1. rock-salt MgO, gallium-vacancy pair (GaMg–VO), charge 0, spin 1/2, about C4v symmetry, nucleus: Mg with 5 O at 2.06 to 2.11 Å, 2.86 Å from the atom with the most spin, mean of 4 alike: r²SCAN on HSE06 geometries (remark: the isotropic part lacks core polarization) ²⁵Mg isotropic hyperfine coupling constant -6.42 MHz, axial component b of the ²⁵Mg hyperfine tensor (A<sub>∥</sub> = A<sub>iso</sub> + 2b) -0.84 MHz